First-principles data

Pb3Zr2TiO9 (Pm)
functional: DFT-PBEsol
lattice parameter a: 4.212 Å
b: 4.055 Å
length of lattice vector c: 12.18 Å
theoretical density: 7.954 g/cm³
mean NN distance: 2.049 Å
β angle of the conventional unit cell: 91.11 degrees